We ran r2SCAN on a (10-11)-oriented surface of hexagonal CrSmGe3 (space group P6_3/mmc) (terminated by half a layer of Cr over Sm) (remark: 4f moments left out) and found that its μ_loc (topmost Cr atoms) is 3.60 μB. We ran r2SCAN+rVV10 on a neutral aluminum vacancy in tetragonal AlInSb2 (space group I-42d) (Al-rich) and found that its energy of formation with atoms fixed at their unrelaxed positions is 3.31 eV.